Calculated properties

DFT (r2SCAN) gives α-Ga4GeO8 a heat of formation of -2.02 eV atom⁻¹. r2SCAN+U predicts that Ca8La8Mn7Fe8TiO48 (P1) has a heat of formation of -2.77 eV atom⁻¹. r2SCAN+rVV10 predicts that cubic ordered Hg0.25Zn0.75Te (P-43m, #215) has a heat of formation of -0.43 eV atom⁻¹. HSE06+D3 predicts that SrPb3S4 (Cmmm) has a heat of formation of -1.06 eV atom⁻¹. DFT (r2SCAN) gives Tl2SiSe3 (P-1) a heat of formation of -0.57 eV atom⁻¹. DFT (r2SCAN) predicts that trigonal ordered Hf0.5Zr1.5N (P-3m1, #164) has a heat of formation of -1.35 eV atom⁻¹. DFT (r2SCAN) predicts that tetragonal BaAu2S2 (I41/amd, #141) has a heat of formation of -1.10 eV atom⁻¹. DFT (r2SCAN) gives W2NiB2 (Immm) a heat of formation of -0.46 eV atom⁻¹. DFT (r2SCAN) gives Y36W5MoO72 (P-1) a heat of formation of -3.62 eV atom⁻¹. r2SCAN+rVV10 predicts that tetragonal Cd5OS4 (I-4m2, #119) has a heat of formation of -0.84 eV atom⁻¹. DFT (r2SCAN) gives Ti4N3 (Cmmm) a heat of formation of -1.75 eV atom⁻¹. Measurements on CaAl2O4 (P21/c) find a formation enthalpy of -2327 kJ/mol (298 K). DFT (r2SCAN) predicts that tetragonal CaAl2O4 (monocalcium aluminate) (P4122, #91) has a heat of formation of -3.15 eV atom⁻¹. DFT (r2SCAN) predicts that triclinic Cu16Zn7NiSn8Se24S8 (P1, #1) has a heat of formation of -0.48 eV atom⁻¹. DFT (r2SCAN) predicts that tetragonal Hf24GeSi7O64 (P-42m, #111) has a heat of formation of -3.56 eV atom⁻¹. When Ce3Te4 (I-43d) is measured, the formation enthalpy is -1140 kJ/mol, or -1.69 eV/atom (calorimetry). DFT (r2SCAN) predicts that Ce3Te4 (I-43d) has a heat of formation of -1.77 eV atom⁻¹. DFT (r2SCAN) predicts that PdCdSb (F-43m) has a heat of formation of -0.37 eV atom⁻¹. HSEsol gives cubic Hg27AsS26 (F-43m, #216) a heat of formation of -0.23 eV atom⁻¹. DFT (r2SCAN) gives Zn2AuGaO4 (I-42m) a heat of formation of -1.28 eV atom⁻¹. DFT (r2SCAN) predicts that tetragonal AgPd3S4 (P42/m, #84) has a heat of formation of -0.36 eV atom⁻¹. DFT (r2SCAN) predicts that tetragonal FePd2Au (P4/mmm, #123) has a heat of formation of -0.14 eV atom⁻¹. r2SCAN+rVV10 predicts that monoclinic Hg2Cd2ZnTe5 (C2, #5) has a heat of formation of -0.37 eV atom⁻¹. r2SCAN+rVV10 predicts that hexagonal Y3Zr2Sb3 (P63/mcm, #193) has a heat of formation of -1.05 eV atom⁻¹. DFT (r2SCAN) predicts that rhombohedral Ca2PI (R-3m, #166) has a heat of formation of -1.64 eV atom⁻¹. DFT (r2SCAN) gives tetragonal Ag2BeSiTe4 (I-42m, #121) a heat of formation of -0.14 eV atom⁻¹. r2SCAN+rVV10 predicts that cubic SrCu (Pm-3m, #221) has a heat of formation of 0.12 eV atom⁻¹. DFT (r2SCAN) predicts that tetragonal MgHg2CdTe4 (I-42m, #121) has a heat of formation of -0.50 eV atom⁻¹. Measurements on CoGa (Pm-3m) find a formation enthalpy of -71 kJ/mol (B2). DFT-PBEsol predicts that B2 CoGa (Pm-3m, #221) has a heat of formation of -0.33 eV atom⁻¹. r2SCAN+rVV10 predicts that SrAu2Ge2 (I4/mmm) has a heat of formation of -0.52 eV atom⁻¹. r2SCAN+rVV10 predicts that tetragonal YTiSi (P4/nmm, #129) (treated as non-magnetic) has a heat of formation of -0.72 eV atom⁻¹. r2SCANh gives triclinic Mg15In8SnP8N32 (P1, #1) a heat of formation of -0.80 eV atom⁻¹. DFT (r2SCAN) gives monoclinic Ge5Te6 (C2/m, #12) a heat of formation of 0.00 eV atom⁻¹. DFT-PBEsol predicts that cubic HfCr2 (Fd-3m, #227) has a heat of formation of -0.10 eV atom⁻¹.